First-principles data

1. CuTiPSe$_5$ [P-1], As incorporated on the Se sublattice (As$_{Se}$), Wyckoff position 2i (0.09, 0.08, 0.29), at the chemical potential limit that most favours the defect: r²SCAN+rVV10 with HSE06 band edges (remark: further charges may be stable) formation energy ΔE$_f$ with the Fermi level at the center of the bandgap 0.67 eV
2. diamond-cubic germanium [Fd-3m], substitutional Mg dopant (Mg$_{Ge}$), optimal growth conditions for forming the defect: r²SCAN with HSE06 band edges (remark: further charges may be stable) formation energy ΔE$_f$ with the Fermi level at the center of the bandgap 1.79 eV
3. GeS$_2$ (germanium disulphide) [I-42d], N incorporated on the S sublattice (N$_{S}$), optimal growth conditions for forming the defect: r²SCAN with HSE06 band edges formation energy ΔE$_f$ with the Fermi level at the center of the bandgap 2.43 eV
4. In3AlSb4 [I-42m], In on Al's site, in the growth that favours it most: r²SCAN+rVV10 with HSE06 band edges formation energy ΔE$_f$ with the Fermi level at the center of the bandgap 0.01 eV